Computed values

formula	space group	case	method	remark	electron effective mass m* [m0]
CaIrO3-type MgGeO₃	-	external pressure of 4 GPa	r2SCAN meta-GGA	-	0.32
TlNiAlF₆	No. 149	(0001)-plane biaxial strain: +1.2%	WC	-	5.44
CaPb₂Hf₃O₉	No. 65	external pressure of 4.5 GPa	r2SCAN meta-GGA	-	0.58
CdGeO₃	No. 167	-	DFT (PBEsol)	-	0.18
YGaI₂Cl₂	No. 2	+2% equibiaxial strain in (001), other strain components zero	rVV10	doubtful	1.20
GaS	R-3m	+2.4% uniaxial strain along [11-20], other dimensions held	r2SCAN meta-GGA	-	0.22
C₁₂H₁₄N₄O₂	No. 14	external pressure of 6 GPa	r²SCAN+D3(BJ)	-	1.81
Pb₃Zn₂S₂Te₃	No. 44	-	BEEF-vdW	-	1.22
LaGaN₂	No. 152	-	HSE06 hybrid DFT	-	0.77
In₆WO₁₂	No. 148	(10-10)-plane biaxial strain: +0.8%	DFT (PBEsol)	-	0.24
Li₄TiS₄	No. 121	-	DFT-LDA	-	0.93
CaAlBSnO6	R3	-	r2SCAN meta-GGA	-	0.52